With r2SCAN on r2SCAN+rVV10 geometries, we obtain for a Sc atom (bonded to 15 C) of gaseous tris(methylcyclopentadienyl)scandium (Sc(MeCp)3) (isolated molecule) a Sc Bader charge (ground state) of 1.77 e and a final-state Bader charge of Sc, including the core-hole charge of 1.60 e.